Simulation summary

Compound & Space group & System & Functional & Remark & Result \\
\hline
methylated amorphous SiO2 (a model of SiOCH), with 2.8 Si-CH3 and 1.4 OH per nm² & - & tricarbonyl(2,3-dimethylbutadiene)ruthenium adsorbed on a full inhibitor layer of bis(dimethylamino)dimethylsilane (bound by SiMe2(NMe2)2 + H* → SiC4H12N* + C2H7N; 0.7 per nm²), 1.45 nm² cell, gas at 10 Pa & transition-state theory on optB88-vdW//r2SCAN+rVV10 & not checked against measurements; one patch of a glass that a learned potential made; the slab may have a lower form; with estimated vibrations & log10 θ_mol,eq (fractional, non-reactive) at 250 °C -7.4 \\
gas-phase reaction Hf(NEt2)(OMe)3 → Hf(OMe)3 + NEt2 & - & - & a collision-limit estimate on r2SCAN-D4//PBE0-D3(BJ) & not checked against measurements & log10 k∞ (s⁻¹), upper bound, 200 °C -16.9; log10 k∞ (s⁻¹), upper bound, 300 °C -10.2; log10 k∞ (s⁻¹), upper bound, 400 °C -5.5 \\
Rh(hfac)(CO)2 adsorbed on Rh(211) & - & hfac: hexafluoroacetylacetonate & r2SCAN+rVV10//rev-vdW-DF2 & the same calculation in rev-vdW-DF2 missed its lab check on binding energies; the slab's lower magnetic state isn't used & free energy of adsorption with harmonic vibrational contributions at 200 °C and 10 Pa -3.33 eV; free energy of adsorption with harmonic vibrational contributions at 300 °C and 10 Pa -3.04 eV; free energy of adsorption with harmonic vibrational contributions at 400 °C and 10 Pa -2.76 eV \\
WSi2 & I4/mmm & Cu migration by the vacancy mechanism, on Si's site, paired with a vacancy of Si, rich limits set by the pure elements or spontaneous vacancies, ignoring other compounds & PBEsol on r2SCAN geometries & the same calculation in r2SCAN missed its lab check; may not be converged with the cell's size; diffusion in real samples may be far faster & Ea for diffusion, equilibrium cv, W-rich 2.72 eV; Ea for diffusion, equilibrium cv, Si-rich 3.39 eV \\